- RuO₃ (No. 182): r2SCAN (remark: metallic, and in good metals electrons carry most of the heat) electronic thermal conductivity by Wiedemann Franz at 300 K 19 W/(m K), bulk over shear modulus 1.51, longitudinal sound speed 7.48 km/s, transverse sound speed 4.44 km/s, mean sound speed 4.92 km/s, Debye temperature 669 K, minimum lattice thermal conductivity 1.9 W/(m K)
- Pd3P (Pnma): r2SCAN (remark: metallic, and in good metals electrons carry most of the heat) electronic thermal conductivity by Wiedemann Franz at 300 K (PBEsol) 21 W/(m K), bulk over shear modulus 4.47, longitudinal sound speed 4.59 km/s, transverse sound speed 1.91 km/s, mean sound speed 2.16 km/s, Debye temperature 263 K, minimum lattice thermal conductivity 0.78 W/(m K)
- Ti₂CO (No. 141): r2SCAN (remark: metallic, and in good metals electrons carry most of the heat) electronic thermal conductivity by Wiedemann Franz at 300 K (PBEsol) 40 W/(m K), bulk over shear modulus 1.42, longitudinal sound speed 9.48 km/s, transverse sound speed 5.71 km/s, mean sound speed 6.31 km/s, Debye temperature 874 K, minimum lattice thermal conductivity 2.5 W/(m K)
- TiTa₂Mo₃ (No. 123): r2SCAN (remark: metallic, and in good metals electrons carry most of the heat) electronic thermal conductivity by Wiedemann Franz at 300 K 51 W/(m K), bulk over shear modulus 4.86, longitudinal sound speed 4.83 km/s, transverse sound speed 1.94 km/s, mean sound speed 2.20 km/s, Debye temperature 258 K, minimum lattice thermal conductivity 0.75 W/(m K)
- V₅C₂ (No. 15): r2SCAN (remark: metallic, and in good metals electrons carry most of the heat) electronic thermal conductivity by Wiedemann Franz at 300 K 9.8 W/(m K), bulk over shear modulus 2.07, longitudinal sound speed 8.33 km/s, transverse sound speed 4.51 km/s, mean sound speed 5.04 km/s, Debye temperature 683 K, minimum lattice thermal conductivity 2.0 W/(m K)
- ZrNb₃C₄ (No. 166): r2SCAN (remark: metallic, and in good metals electrons carry most of the heat) electronic thermal conductivity by Wiedemann Franz at 300 K 21 W/(m K), bulk over shear modulus 1.42, longitudinal sound speed 8.71 km/s, transverse sound speed 5.25 km/s, mean sound speed 5.81 km/s, Debye temperature 762 K, minimum lattice thermal conductivity 2.1 W/(m K)
- Y₄CN (No. 74): r2SCAN (remark: metallic, and in good metals electrons carry most of the heat) electronic thermal conductivity by Wiedemann Franz at 300 K 14 W/(m K), bulk over shear modulus 1.72, longitudinal sound speed 5.39 km/s, transverse sound speed 3.08 km/s, mean sound speed 3.43 km/s, Debye temperature 365 K, minimum lattice thermal conductivity 0.82 W/(m K)
- BaCuAl₃ (No. 107): r2SCAN (remark: metallic, and in good metals electrons carry most of the heat) electronic thermal conductivity by Wiedemann Franz at 300 K 32 W/(m K), bulk over shear modulus 1.50, longitudinal sound speed 5.08 km/s, transverse sound speed 3.02 km/s, mean sound speed 3.34 km/s, Debye temperature 355 K, minimum lattice thermal conductivity 0.79 W/(m K)